Calculated properties

| compound | symmetry | system | method | result |
|---|---|---|---|---|
| rhombohedral EuZnTe2 | R-3m, no. 166 | - | PBE | lattice parameter a 4.359 Å; cell parameter along the c axis 21.73 Å; calculated density 6.582 g/cm^3; mean nearest-neighbour (NN) spacing 3.037 Å |
| orthorhombic SnGe | Pmna, no. 53 | +1% biaxial strain in the (001) plane | rSCAN | mean density of states in a window of roughly ±0.2 eV centred on EF 0.068 states/eV per atom; elastic strain energy 1.610 meV atom⁻¹; average in-plane normal stress (+ tensile, − compressive) 0.884 GPa |